Simulation summary

monoclinic RaSr4Se5 in C2/m | r²SCAN+rVV10 | calculated minimum direct band gap 2.93 eV | calculated band gap with SOC 2.40 eV
tetragonal YCrFeSi2 in I-4m2 | r2SCAN meta-GGA | heat of formation -0.54 eV atom⁻¹
orthorhombic Ag5PTe2Se4 in Amm2 | r²SCAN+rVV10 | mean atomic volume 24.6 Å³ per atom
rhombohedral NaTl4In3Br8 in R-3m | r²SCAN+rVV10 | shortest Na–Br bond length 3.09 Å | shortest In–Br bond length 3.24 Å | shortest Tl–Br bond length 3.27 Å
NiAs-type BaO in P63/mmc | r2SCAN meta-GGA | magnitude of the O quadrupole coupling constant 0.066 MHz | highest-frequency O NQR line 0.020 MHz
C16H14Br2N2 in P21/c | r²SCAN+rVV10 | magnitude of the Br quadrupole coupling constant 543 MHz | highest-frequency Br NQR line 272 MHz
Ba4Cr2TaS9 in P321 | r2SCAN meta-GGA | saturation magnetisation μ_0M_s 0.15 T
MgTiCoNi in F-43m | r2SCAN meta-GGA | partial DOS of Ti 3d states at EF per eV and Ti atom 0.64 | partial DOS of Co 3d states at EF per eV and Co atom 0.20 | partial DOS of Ni 3d states at EF per eV and Ni atom 0.34